DFT results

| Formula | Space group | Case | experiment | Theory | Remark | Computed electronic band gap [eV] |
|---|---|---|---|---|---|---|
| cubic manganese hexafluorotitanate (MnTiF6) | Fm-3m, #225 | -2% axial strain in the [111] direction | - | MS-B86bl | - | 1.9 |
| trigonal ordered In0.5Al0.5P0.25As0.75 | P3m1, #156 | - | - | r2SCAN meta-GGA | - | 1.3 |
| hexagonal NaBeAs | P-6m2, #187 | - | - | mTASK | - | 1.8 |
| orthorhombic SrCaZnBi2 | Cmc21, #36 | - | - | HISS | - | 0.6 |
| rhombohedral ordered AlTe0.25Se0.25S0.5 | R3m, #160 | at 2 gigapascals | - | DD-r2SCANH | - | 1.4 |
| Zn2TiGeO6 | R3 | - | - | DFT (PBEsol) | - | 2.6 |
| AlB2-type hafnium diboride | - | - | band gap 0 eV (a metal, no gap) | r2SCAN+rVV10 | - | 0.0 |
| KCoO2 | P4/nmm | +1% biaxial strain in the (001) plane | - | DFT-LDA | not the ground state | 0.1 |